First-principles data

* ZrO₂ with the monoclinic P21/c structure, Sm acceptors on 12.5% of the cation sublattice, O-site vacancies (3.12%) providing charge compensation, unstressed, disorder represented by a single Zr₂₈Sm₄O₆₂ quasirandom cell: r2SCAN+rVV10 average Born effective charge of Sm 4.07 e, average Born effective charge of Zr 5.24 e, average Born effective charge of O -2.63 e